First-principles data

rSCAN predicts that RhAs in No. 194 (at the lattice parameters of CoAs) has a density of electronic states g(E) within roughly 0.2 eV on either side of the Fermi level of 0.407 states/eV per atom and an avg. Fermi velocity vF of 7.929 10⁵ m/s.

WC gives Pd₃Al in No. 221 a density of electronic states g(E) within roughly 0.2 eV on either side of the Fermi level of 0.797 states/eV per atom and an avg. Fermi velocity vF of 3.550 10⁵ m/s.

DFT (PBEsol) predicts that RhCo₃Ag₃Cu in No. 115 ((110) plane strained biaxially by -2.25%, remaining dimensions unchanged) has a density of electronic states g(E) within roughly 0.2 eV on either side of the Fermi level of 1.065 states/eV per atom, a spin polarisation near the Fermi level of -67.77 %, a maximum site-projected spin moment of 1.711 μB and an average in-plane stress (tensile positive) of -10.08 GPa.

DFT (LDA) gives PtCuAl6 in P-6m2 a density of electronic states g(E) within roughly 0.2 eV on either side of the Fermi level of 0.447 states/eV per atom.

OFR2 gives YScSe in No. 129 (+1.6% (001) biaxial strain) a density of electronic states g(E) within roughly 0.2 eV on either side of the Fermi level of 0.838 states/eV per atom.

LAK predicts that Ag₄Cu₃Al in No. 139 has a density of electronic states g(E) within roughly 0.2 eV on either side of the Fermi level of 0.285 states/eV per atom.

hybrid DFT (HSE06) predicts that HfVSeTe₃ in No. 6 has a density of electronic states g(E) within roughly 0.2 eV on either side of the Fermi level of 0.279 states/eV per atom, a spin polarisation near the Fermi level of 34.71 % and a maximum site-projected spin moment of 1.887 μB.

DFT (PBEsol) predicts that L12 TiAl₃ (+1.5% (001) biaxial strain) has a density of electronic states g(E) within roughly 0.2 eV on either side of the Fermi level of 0.606 states/eV per atom, an avg. Fermi velocity vF of 5.108 10⁵ m/s, an elastic strain energy of 4.352 meV/atom and an average in-plane stress (tensile positive) of 3.131 GPa.

hybrid DFT (HSE06) gives As₂Sb₂Te₃ in No. 166 (remark: doubtful) a density of electronic states g(E) within roughly 0.2 eV on either side of the Fermi level of 0.086 states/eV per atom.

DFT (LDA) gives Ti₂CrN₃ in No. 139 (-1.5% (001) biaxial strain) a density of electronic states g(E) within roughly 0.2 eV on either side of the Fermi level of 0.451 states/eV per atom, a spin polarisation near the Fermi level of 11.66 %, a maximum site-projected spin moment of 1.644 μB, an elastic strain energy of 10.83 meV/atom and an average in-plane stress (tensile positive) of -11.96 GPa.

DFT (r2SCAN) gives Cd₃GeO in No. 221 a density of electronic states g(E) within roughly 0.2 eV on either side of the Fermi level of 0.310 states/eV per atom.

DFT (PBEsol) predicts that MoRu₅ in No. 65 (-1% (001) biaxial strain) has a density of electronic states g(E) within roughly 0.2 eV on either side of the Fermi level of 1.070 states/eV per atom, an elastic strain energy of 4.350 meV/atom and an average in-plane stress (tensile positive) of -4.720 GPa.